The removal of one surface atom as SiCl(g) on Si(111):H, one H on each top Si atom, after substituting Cl for 5.2 H per nm² (surface unit cell of 1.15 nm²) was studied in HSE06//r2SCAN+rVV10 (remark: not checked against measurements; an upper bound), where its energy required for removal at the least strongly held site found, any ligands being taken from the surface equals 6.16 eV.